Calculated properties

Crystal & Space group & System & Method & Result \\
\hline
TiRuCuSn & I-4m2 & - & PBEsol & orientation-averaged ρλ product 13.20 10⁻¹⁶ Ω m²; in-plane ρλ product 11.90 10⁻¹⁶ Ω m²; ρ × λ parallel to the c axis 16.87 10⁻¹⁶ Ω m²; isotropic Poisson ratio (VRH) 0.416; longitudinal sound velocity v_l (polycrystalline) 4.894 km s⁻¹; transverse wave speed c_T in a polycrystalline solid 1.857 km s⁻¹ \\
tetragonal RhZn₂In & I4̄m2 & - & PBEsol & orientation-averaged ρλ product 13.61 10⁻¹⁶ Ω m²; in-plane ρλ product 11.94 10⁻¹⁶ Ω m²; ρ × λ parallel to the c axis 18.90 10⁻¹⁶ Ω m²; isotropic Poisson ratio (VRH) 0.329 \\
tetragonal Ni₃Si & I4/mmm & in the unit cell of Ni₃Ge & PBEsol & orientation-averaged ρλ product 8.745 10⁻¹⁶ Ω m²; in-plane ρλ product 12.64 10⁻¹⁶ Ω m²; ρ × λ parallel to the c axis 5.411 10⁻¹⁶ Ω m² \\
tetragonal NiAu₂In & P4/mmm & - & PBEsol & orientation-averaged ρλ product 9.036 10⁻¹⁶ Ω m²; in-plane ρλ product 8.825 10⁻¹⁶ Ω m²; ρ × λ parallel to the c axis 9.490 10⁻¹⁶ Ω m²; isotropic Poisson ratio (VRH) 0.397; longitudinal sound velocity v_l (polycrystalline) 3.701 km s⁻¹; transverse wave speed c_T in a polycrystalline solid 1.527 km s⁻¹ \\